DFT results

Q: What does PBEsol give for the (010) surface of Ba2PtAuAl4 (space group Amm2) (10.7 Å film)?
A: The density of states N(E) averaged over approximately E_F ± 0.2 eV is 0.573 states/eV per atom.

Task: estimate the WC result for a (0001) slab of Ga2Mn2Si (around 10 Å in thickness, indices relative to the ordered structure's axes, outermost Ga exchanged for Pb).
Answer: density of states N(E) averaged over approximately E_F ± 0.2 eV 0.536 states/eV per atom, spin polarization around the Fermi energy -0.56 % and maximum site-projected spin moment 1.951 μ_B

Task: estimate the optB88-vdW result for rhombohedral Ru5Mo2 (space group #166).
Answer: density of states N(E) averaged over approximately E_F ± 0.2 eV 1.173 states/eV per atom

Q: What does r2SCAN+D4 give for hexagonal InAg2Ca (10-10) (space group #194) (8.2 Å thin film)?
A: The density of states N(E) averaged over approximately E_F ± 0.2 eV is 0.565 states/eV per atom.